First-principles data

Rb2TeCl4Br2 in I4/mmm; RS-DDH; calculated band gap Eg 3.9 eV
CePtSi in I4_1md, no. 109, under 1.5 GPa pressure; PBEsol; D(E) averaged from about 0.2 eV below to about 0.2 eV above EF 1.619 states/eV per atom
NbSe3 in P21/m; r2SCAN+D3(BJ); volume 21 A^3/atom
HfZr3STe7 in P3m1, at 4.5 GPa; r2SCAN+D3(BJ); volume 26 A^3/atom
PbMgSe2 in Amm2, no. 38, in the PbCdSe2 lattice; rev-vdW-DF2; calculated band gap Eg 0.5 eV
ordered Zr0.5Ti0.5O2 in Pmmm, no. 47, [010] axis strained by +2.4%, remaining dimensions unchanged; rSCAN; directionally averaged hole effective mass (harmonic mean) 2.441 m_0
Sc3GeN in Pm-3m, no. 221, under 6 GPa pressure; WC; D(E) averaged from about 0.2 eV below to about 0.2 eV above EF 0.554 states/eV per atom
C13H10N4Te5 in C2, no. 5; r2SCAN+D3(BJ); directionally averaged hole effective mass (harmonic mean) 1.214 m_0
Mg3Y3PtCu2 in P-62m, no. 189, under 2 GPa pressure; r2SCAN; cell parameter a 7.283 Å; c lattice constant 4.084 Å; density ρ 5.858 g cm⁻³; average nearest-neighbor distance 2.821 Å; shortest Mg–neighbor distance in the first coordination shell 2.702 Å; longest Mg bond length in the first coordination shell 3.304 Å
NbW4V5 in P4/mmm, no. 123, in the NbW4Mo5 lattice; r2SCAN; bulk modulus K 165 GPa
VWRu2Ni4Si10 in C2, no. 5; MACE-MPA-0 (machine-learned potential); volume 14 A^3/atom
SnS2 in R-3m, no. 166, under 3 GPa pressure; r2SCAN+D3(BJ); effective mass of electrons 0.40 m_0
Be2HgZn2Se5 in R3m, no. 160, +1.5% axial strain in the [11-20] direction; r2SCAN; calculated lowest direct bandgap 1.037 eV
CsRhS2 in R3m, no. 160; HSE06; volume 22 A^3/atom
HfTiCo2B6 in C2/m, at 5 GPa; r2SCAN; volume 8 A^3/atom
Hg2Tl4SeTe in P2/m, no. 10; PBEsol; formation energy from the elements -0.2 eV atom⁻¹